DFT results

formula; symmetry; functional; remark; result
monoclinic ordered La4SbTe2Se0.5S0.5; C2/m; r2SCAN+SOC; -; DOS within ~0.4 eV of EF 0.528 states/eV per atom
C14H10Ga2Cl4O4; P-1; r2SCAN+D3(BJ); -; frequency of the lowest Γ-point optical mode (negative values denote imaginary frequencies) 45.28 cm⁻¹
PtNO2F6; Cmmm; rev-vdW-DF2; -; "DOS within ~0.2 eV of EF 0.708 states/eV per atom; spin polarization near the Fermi level -71.43 %; largest on-site spin moment 0.454 μ_B"
orthorhombic CoC4N2H4Br2; Cmmm; hybrid DFT (HSE06); doubtful: it includes the strain energy of another functional's geometry; formation energy per atom -0.21 eV per atom